rhombohedral TiCaSb2 (R-3m) by PET-OMat-S (machine-learned potential) -> cell volume per atom 27 Å³/atom
tetragonal Ni2ZrSiGe (P4/mmm), 2/2 SL by PBEsol -> formation energy per atom -0.8 eV per atom